First-principles data

| Crystal | Symmetry | System | Theory | Remark | Result |
|---|---|---|---|---|---|
| wurtzite GaN doped with 33.3% Gd on the cation sites | - | (0001) film at 0% biaxial strain, one quasi-random Ga32Gd16N48 cell, single domain | r2SCAN | the same calculation in r2SCAN+rVV10 missed its lab check | piezoelectric constant d33,f of a clamped film (along its normal) 6.83 pm/V |
| a bilayer of α-In2Se3-type Ga2S3 (fourfold side down) in AbBcA BaAcB stacking | - | sites lettered from the bottom, anions in capitals | HSE06 on r2SCAN+rVV10 geometries | not checked against measurements | computed band gap 1.12 eV |
| amorphous InGaZnO4 | - | Ga atom (neighbours O at 1.82, 1.84, 1.84 and 1.90 Å; nearest metal In at 3.01 Å; 2.5 Å from the defect) at interstitial H (charge +1; as a hydroxyl; nearest metals Ga at 2.5 Å, Zn at 2.5 Å, Zn at 2.7 Å, Ga at 2.8 Å and Ga at 3.0 Å) | r2SCAN | such values missed their lab check; a learned potential made the glass; includes a lasting rearrangement of the glass | quadrupole coupling C_Q of ⁷¹Ga 9.7 MHz; field-gradient asymmetry η 0.40 |
| clean p(2×2)-reconstructed Si(100) surface with asymmetric (buckled) dimers after uptake of 5.1 HCl/nm² | - | 1.18 nm² cell | r2SCAN+rVV10 | a rebuilt layer, which a real surface needn't reach | mean Bader charge (added Cl bonded to 1 Si) -0.76 e; mean Cl-Si bond length (added Cl bonded to 1 Si) 2.064 Å |
| clean, unfunctionalized surface of amorphous HfO2 | - | MoCl5 adsorbed, 1.19 nm² cell | transition-state theory on HSE06-D3(BJ)//r2SCAN+rVV10 | not checked against measurements; one patch of a glass that a learned potential made | Arrhenius activation energy of molecular desorption (250 °C) 3.45 eV; log10 of the rate constant of molecular desorption in s⁻¹ (150 °C) -22.6; log10 of the rate constant of molecular desorption in s⁻¹ (250 °C) -14.7; log10 of the rate constant of molecular desorption in s⁻¹ (350 °C) -9.4; log10 of the rate constant of molecular desorption in s⁻¹ (450 °C) -5.5 |
| O vacancy with extra NH, near the a-Al2O3/a-InGaZn4O7 interface | - | 0.1 Å into the amorphous Al2O3 from interface 1 | HSE06 | one site in one model; the passivant doesn't stay bonded at the defect | net spin moment (charge state +1) 1 μB; largest Hirshfeld spin of one atom, on N (charge state +1) 0.69 μB |
| gas-phase BH3(AsH3) fragmentation yielding BH3 and AsH3 | - | - | r2SCAN-D4//ωB97X-D3(BJ) | not checked against measurements | bond dissociation energy at 0 K 0.76 eV |
| zinc blende Si0.5Ge0.5 | - | V_Si center, an ordered alloy, charge -3, spin 1/2, about C2v symmetry, nucleus: Si with 4 Ge at 2.40 to 2.42 Å, 6.32 Å from the atom with the most spin, mean of 2 alike | r2SCAN on HSE06 geometries | - | net spin on the atom (in its Voronoi cell) 0.017 electrons |
| AlI_ads → Al_ads + I_ads on the (111) surface of copper | - | - | harmonic transition-state theory on optB88-vdW//rev-vdW-DF2 | the same calculation in rev-vdW-DF2 missed its lab check on barriers; an earlier saddle may be higher | log10 of the forward rate constant in s⁻¹ (200 °C) 9.5; log10 of the forward rate constant in s⁻¹ (300 °C) 10.1; log10 of the forward rate constant in s⁻¹ (400 °C) 10.5; log10 of the backward rate constant in s⁻¹ (300 °C, per site at unit coverages) 12.2; log10 of the reaction probability per collision from the gas (300 °C) 0.0 |
| elementary step MoOCl4* → MoOCl3* + Cl* on O-covered Mo(110) with 6.2 preadsorbed O atoms per nm² | - | 1.12 nm² cell | harmonic transition-state theory on optB88-vdW//rev-vdW-DF2 | the same calculation in rev-vdW-DF2 missed its lab check on clean surfaces' barriers; an adsorbed state may be short-lived; it may split as it lands; no saddle, as the path falls straight to the products; may be too fast, as any rise to the separated fragments isn't counted | log10 of the forward rate constant in s⁻¹ (200 °C) 10.9; log10 of the forward rate constant in s⁻¹ (300 °C) 11.1; log10 of the forward rate constant in s⁻¹ (400 °C) 11.3 |
| reaction RuF5* + Si* → RuF4* + SiF* on Ru/Si-terminated CsCl-type RuSi(110) | - | - | rev-vdW-DF2 | this method puts whole depositions too far uphill | reaction energy (each species adsorbed separately) -1.68 eV |
| TaInS2 | P63/mmc, No. 194 | r2SCAN structure | r2SCAN + Boltzmann transport with a constant mean free path | this method missed its lab check; without dispersion, so weakly bound layers or chains may lie too far apart; the bands' parts of the mean Hall coefficient nearly cancel, so unequal scattering could change even its sign; so anisotropic that a polycrystal's value can lie far from the mean | ordinary weak-field Hall coefficient at 295 K (negative if electron-like) (field along a) 4.28 ×10⁻¹⁰ m³/C; ordinary weak-field Hall coefficient at 295 K (negative if electron-like) (field along c) -2.01 ×10⁻¹⁰ m³/C; ordinary weak-field Hall coefficient at 295 K (negative if electron-like) (averaged over directions) 2.18 ×10⁻¹⁰ m³/C |
| amorphous gallium-zinc oxide (5:1 Ga:Zn) | - | Ga atom (neighbours O at 1.81, 1.84 and 1.86 Å; nearest metal Ga at 2.73 Å; 1.86 Å from the defect) with the most spin in its sphere at an O vacancy holding one H (charge 0; as H on metal; the missing O was bonded to 2 Ga and 1 Zn; nearest metals Ga at 1.8 Å, Ga at 2.0 Å, Zn at 2.4 Å, Ga at 3.1 Å and Ga at 3.1 Å) | HSE06 on r2SCAN geometries | not checked against measurements; a learned potential made the glass; this method's Ga and In couplings were 30 to 70% too small in two measured radicals; the isotropic part lacks core polarization; this form is never the stable one in HSE06 | isotropic ⁶⁹Ga hyperfine coupling 972 MHz; principal ⁶⁹Ga hyperfine value (smallest in size) 905 MHz; principal ⁶⁹Ga hyperfine value (middle in size) 909 MHz; principal ⁶⁹Ga hyperfine value (largest in size) 1101 MHz |
| the reaction CH2NH2* → CHNH2* + H* on Co(0001) | - | - | harmonic transition-state theory on optB88-vdW//rev-vdW-DF2 | the same calculation in rev-vdW-DF2 missed its lab check on barriers | log10 of the forward rate constant in s⁻¹ (200 °C) 7.7; log10 of the forward rate constant in s⁻¹ (300 °C) 8.5; log10 of the forward rate constant in s⁻¹ (400 °C) 9.2; log10 of the backward rate constant in s⁻¹ (300 °C, per site at unit coverages) 8.1 |
| low quartz (SiO2) | - | nearest-neighbor C_O–B_Si pair, charge 0, C1 symmetry, atom: the defect's C, with 1 O, 1 B and 1 Si as neighbours | r2SCAN | - | single-atom (Einstein) wavenumber (stiffest axis, with all other atoms held) 970 cm-1; single-atom (Einstein) wavenumber (middle axis, with all other atoms held) 912 cm-1; single-atom (Einstein) wavenumber (softest axis, with all other atoms held) 431 cm-1 |
| an isolated pair of neutral W and Hg atoms | - | lowest electronic state found, relative to the separate atoms | scalar-relativistic r2SCAN | not checked against measurements; lacks spin-orbit coupling, which matters here | interaction energy (2 Å apart) 4.764 eV; interaction energy (2.2 Å apart) 1.565 eV; interaction energy (2.4 Å apart) 0.181 eV; interaction energy (2.6 Å apart) -0.344 eV; interaction energy (2.8 Å apart) -0.479 eV |
| clean CoSi2(111) with the surface stacking sequence Si/Co/Si | - | surface Co atom (bonded to H and 7 Si; 0.5 Å below the adsorbate-free surface's top heavy atom) beside reacted SiH4 (split into SiH3 (on Co) and H (on Co and Si)), coverage 0.91 per nm² | r2SCAN on r2SCAN+rVV10 geometries | other products may be lower | Bader charge of Co (ground state) -0.90 e; Bader charge of Co (with the core hole, counting its charge) -0.65 e |
| wurtzite Al0.83Sc0.17N doped with 8.33% In on the cation sites | - | stress-free, one quasi-random Al36Sc8In4N48 cell | LDA | - | static permittivity perpendicular to c (at fixed strain) 9.26; static permittivity along c (at fixed strain) 11.58 |
| the reaction CCHC(CHC)CHC* → CCHCCHC* + CHC* on Ni(111) | - | - | harmonic transition-state theory on rev-vdW-DF2 | this method missed its lab check on barriers | log10 of the forward rate constant in s⁻¹ (200 °C) 0.8; log10 of the forward rate constant in s⁻¹ (300 °C) 3.0; log10 of the forward rate constant in s⁻¹ (400 °C) 4.6; log10 of the backward rate constant in s⁻¹ (300 °C, per site at unit coverages) 4.1 |
| clean m-ZrO2(-111) | - | reaction Zr* + 4 Hacac(g) → Zr vacancy holding 4 H + Zr(acac)4(g) at a top Zr atom (originally bonded to 6 O), 1.33 nm² cell | RPBE//r2SCAN+rVV10 | r2SCAN+rVV10 missed its lab check on which materials etch | overall reaction energy per atom removed -0.80 eV |
| aqueous [CoCl4(OH)]²⁻ | - | trigonal bipyramidal, quintet | B3LYP-D4/C-PCM with no outer waters | - | O-H bond length of the most positive H 0.973 Å; zero-point energy 43.2 kJ/mol; coordination number of Co 5 |
| aqueous conversion of [CuO(H2O)4]⁺ (square pyramidal, triplet) to [Cu(OH)2(H2O)3]⁺ (square pyramidal, singlet) | - | balanced by liquid water | ωB97M-V/SMD//B3LYP-D4 with no outer waters | not checked against measurements | standard Gibbs energy change at 25 °C 19.8 kJ/mol |
| adsorbed layer of CN on Al-terminated Al3Ta(110) | - | 1.4 nm² cell | optB88-vdW//rev-vdW-DF2 | not checked against measurements; the surface itself rearranges; at best metastable in rev-vdW-DF2; may be far too high, as forms that rebuild the surface were set aside | mean formation energy per adsorbate (9.3 per nm², against CH4(g), NH3(g) and H2(g)) 2.16 eV |
| binding of neutral C2H8O7P2 to [Ti(OH)4(H2O)2] in water yielding [TiO(C2H6O7P2)(H2O)3] and 2 H2O | - | ligand, in any protonation state: 1-hydroxyethane-1,1-diphosphonate | ωB97M-V/SMD//B3LYP-D4 with 12 explicit outer waters | not checked against measurements, and ωB97M-V/SMD's mean absolute error on binding constants is 1.8 log units | log10 of the equilibrium constant at 25 °C 14.0; standard Gibbs energy of reaction at 25 °C -79.6 kJ/mol |